Al(acac)Cl2* → Al(acac)Cl* + Cl* on the Al/Rh-terminated RhAl(110) surface, acac: acetylacetonate; rev-vdW-DF2 (remark: this method missed its lab check); barrier height from the adsorbed reactant to the transition state 0.38 eV; transition-state level on the energy profile, with the gas-phase reactant as zero -1.27 eV
P substituting for Ru at the Σ5 (210)[001] symmetric tilt grain boundary in RuAl with the CsCl structure, areal solute density 1/1.19 nm⁻²; r2SCAN (remark: not checked against measurements); E_seg at the most stable segregation site, relative to a substitutional site in bulk RuAl (negative if bound) -2.69 eV
vapor-phase conversion of Co(CH2CHCH2)(CO)2 into CoH2(CH2CHCH2)(CO)2 via H2 oxidative addition; ωB97X-D3(BJ); S(TS) − ΣS(isolated starting reactants) at 298 K and 1 bar for step 1 of 2 on the singlet path -84.5 J/(mol K); ΔZPVE (TS minus isolated reactants, singlet PES, step 1 of 2) 4.5 kJ mol⁻¹
amorphous In-Ga-Zn oxide (In:Ga:Zn = 1:1:2), O atom (bonded to 2 In and 2 Zn; 3.59 Å from the defect) at an O vacancy (charge 0; the missing O was bonded to 2 In and 2 Zn; nearest metals Zn at 1.7 Å, In at 2.0 Å, In at 2.1 Å, Zn at 2.4 Å and In at 3.2 Å); LAK on r2SCAN geometries (remark: such values missed their lab check; a learned potential made the glass); ¹⁷O QCC (C_Q) -1.97 MHz